Computed values

Sr₅Zn₂Ga (space group I4/mcm) by DFT (r2SCAN) => net spin moment 0.0 μB/atom
Tl₂USbTe₄ (space group P2/m) by r2SCAN+rVV10 => net spin moment 0.0 μB/atom
Ni₁₅ZnSi₄ (space group P4/mmm) by DFT (r2SCAN) => net spin moment 0.1 μB/atom
Sr₂LaZn (space group P4mm) by DFT (r2SCAN) => net spin moment 0.2 μB/atom
V4OF11 (space group P-1) by r2SCAN+U => net spin moment 0.4 μB/atom
LiYb₂IrO₆ (space group P2₁/c) by DFT (r2SCAN) => net spin moment 0.0 μB/atom
Am(BF₄)₂ (space group C2/m) by DFT (r2SCAN) => net spin moment 0.6 μB/atom
PaPuBr₆ (space group C2/m) by r2SCAN+rVV10 => net spin moment 0.9 μB/atom
Rb₄Pa₃PuS₁₂ (space group Im3̄m) by r2SCAN+rVV10 => net spin moment 0.0 μB/atom
SrCaMnTiO₆ (space group P4mm) by r2SCAN+U => net spin moment 0.0 μB/atom
Ba₄Y₂Cu₆O₁₃ (space group Fmmm) by r2SCAN+U => net spin moment 0.0 μB/atom
Na₂MnV₂Se₆ (space group C2/m) by DFT (r2SCAN) => net spin moment 0.6 μB/atom
MgNi₃(P₂O₇)₂ (space group P2₁/c) by r2SCAN+U => net spin moment 0.0 μB/atom
Ba₄Tc₃O₁₀ (space group I4/mmm) by DFT (r2SCAN) => net spin moment 0.0 μB/atom
CaCo₂SiAs (space group I4mm) by DFT (r2SCAN) => net spin moment 0.0 μB/atom
CsZnUS3 (space group Cmcm) by r2SCAN+rVV10 => net spin moment 0.5 μB/atom